1. Ge3Sc2Se3Te3 (C2/m): GGA-PBEsol volume 24.5 Å³ per atom
2. In (I4/mmm, tetragonal): GGA-PBEsol Debye temperature (elastic) 88.30 K; vs experiment: Debye temperature 109 K (0 K, calorimetric)